Simulation summary

PbTi3O7 [P21/m, no. 11], Pb-site In, 1 in 4 | r²SCAN (remark: doubtful) | M_tot per cell 1 μ_B
Rb2AgAsS4 [P-1, no. 2], S-site Cl (site 3 of 4), 1 in 16 | r²SCAN | M_tot per cell 1 μ_B | maximum local spin moment 0.183 μ_B
In5Ga2AlN8 [P3m1, no. 156], neutral N monovacancy (site 7 of 8), 48-atom cell | GGA-PBEsol (remark: doubtful) | M_tot per cell 0.110 μ_B | maximum local spin moment 0.008 μ_B
beta-Al2TiO5 [Cmcm, no. 63], Al-site Zn, 1 in 12 | DFT-LDA | M_tot per cell 1 μ_B | maximum local spin moment 0.261 μ_B
palmierite-type Ba3Nb2O8 [R-3m, no. 166], Nb-site Hf, 1 in 4 | rVV10 | M_tot per cell 1.001 μ_B | maximum local spin moment 0.193 μ_B
zinc-blende BP [F-43m, no. 216], B-site Cu, 3.7% Cu | SOGGA (remark: doubtful) | M_tot per cell 0.210 μ_B | maximum local spin moment 0.031 μ_B
Sr2AsI [R-3m, no. 166], Sr-site Bi, 1 in 14 | r²SCAN | M_tot per cell 1 μ_B | maximum local spin moment 0.173 μ_B
alpha-CuP2O4H4, P-site Si, 12.5% Si | r²SCAN+D3(BJ) | M_tot per cell 3 μ_B | maximum local spin moment 0.743 μ_B
Mg2CuGaS4 [I-42m, no. 121], S-site P, 1 in 16 | r²SCAN | M_tot per cell 1 μ_B | maximum local spin moment 0.276 μ_B
SrRu2O6 [P-31m], Re substituting for Ru, 1 in 6 | r²SCAN+rVV10 | M_tot per cell 1 μ_B | maximum local spin moment 1.546 μ_B
Na2BiSbTe4 [P2/m, no. 10], Sb-site Ti, 1 in 4 | r²SCAN+rVV10 | M_tot per cell 1 μ_B | maximum local spin moment 0.986 μ_B
Ce3AlN [Pm-3m], Pb substituting for Al, 1 in 7 | HSE | M_tot per cell 21.87 μ_B | maximum local spin moment 0.987 μ_B
In2GaAl3P6 [P3m1, no. 156], neutral In monovacancy (site 2 of 2), 36-atom cell | GGA-PBEsol (remark: doubtful) | M_tot per cell 0.086 μ_B | maximum local spin moment 0.009 μ_B
M-GdNbO4, Nb-site Ag, 1 in 4 | r²SCAN | M_tot per cell 28 μ_B | maximum local spin moment 6.919 μ_B
CdBi2PbO6 [R3, no. 146], O-site F (site 1 of 2), 1 in 24 | GGA-PBEsol | M_tot per cell 1 μ_B | maximum local spin moment 0.175 μ_B
Ti4AlN3 [P63/mmc], Cr substituting for Al, 12.5% Cr | r²SCAN+rVV10 (remark: doubtful: the moment doesn't fit the electron count, so bands are partly filled on this k-mesh) | M_tot per cell 3.582 μ_B | maximum local spin moment 3.538 μ_B